gaseous TiEtCl (name: chloro(ethyl)titanium) was studied in ωB97M-V without VV10//ωB97X-D3(BJ) (remark: not checked against measurements), where its average static electronic dipole polarizability equals 12.5 Å³.
Within rev-vdW-DF2, SiHI2 on the silicon-terminated IrSi(011) surface, Miller index referred to axes b < a < c (remark: this method missed its lab check; some starts fell apart, so it may be short-lived) is found to have a ΔE_form with HI, SiH4 and H2 gases as the energy reference of -3.46 eV.
The reaction SiH3(g) + H* → SiH4(g) (abstraction by a radical) at a surface Ge atom next to Ge on H-passivated Si(001)-(2×1) (surface cell area 2.36 nm²) was studied in HSE06-D3(BJ)//r²SCAN+rVV10 (remark: r2SCAN+rVV10 missed its lab check on barriers), where its energy barrier measured from the adsorbed state equals 0.22 eV, its saddle-point energy relative to the separated reactants equals -0.12 eV, its barrier for the back reaction of the adsorbed products equals 1.02 eV and its Ea,overall incl. desorption (largest energy increase from any state to a later one) equals 0.33 eV.
Within ωB97X-D3(BJ), the gas-phase silylation reaction TiI4 + Si2H6 → Ti(SiH3)I3 + SiH3I is found to have a ΔrS(298 K, 1 bar) of 20.7 J/(mol K) and a zero-point vibrational energy contribution to the heat of reaction of 1.4 kJ mol⁻¹.